Computed values

## Na2BaMgPNO8 (space group P3)
r²SCAN+rVV10 results
remark: doubtful: it includes the strain energy of another functional's geometry
energy of mixing from Na2BaMgP2O8 and Na2BaMgN2O8 in the P-3 structure: 5.052 meV/atom